First-principles data

A (100) surface slab of rubidium copper trifluoride (about 12 Å thick, with hydrogen in place of the outermost fluorine) was studied in DFT-PBEsol (remark: doubtful), where its magnetic moment equals 0.06 μB/atom.